DFT results

We ran r2SCAN+U on FeAl₂P₃O₁₂ (P1) and found that its hole effective mass at 5° from [1−10] is 13 m_e.
When Pt₆Sr₂Ge₃ (P-62m) is calculated with DFT (r2SCAN), the principal EFG component Vzz at the Sr site is 3.95 ×10²¹ V/m², the Sr quadrupolar asymmetry parameter ηQ is 0.00, the absolute value of eQV_zz/h at the strontium nucleus is 29.1 MHz, the highest ν_NQR(Sr) is 4.86 MHz, the principal EFG component Vzz at the Ge site is 7.80 ×10²¹ V/m² and the Ge quadrupolar asymmetry parameter ηQ is 0.61.
We ran r2SCAN+U on NbZrCrO₆ (P4₂nm) and found that its density-of-states mass of conduction electrons is 1.4 m_e, its conduction-band effective DOS at 300 K is 4.2e+19 cm^-3, its E(next same-spin CB) − E(lowest CB) is 0.31 eV, its effective mass (holes) is 6.9 m_e, its hole density-of-states effective mass is 10 m_e and its effective density of states at the valence band edge at 300 K is 8.5e+20 cm^-3.
We ran DFT (r2SCAN) on YMgGe (Pnma) and found that its incompressibility is 71 GPa.